Computed values

parallel bilayer of BN in Ab Ab stacking, under +1% biaxial strain, stacking listed bottom to top, anions in uppercase by r²SCAN+rVV10 (remark: not checked against measurements) → energy relative to Ab Bc stacking 29.32 meV per unit cell, interlayer spacing between the facing atomic planes 3.589 Å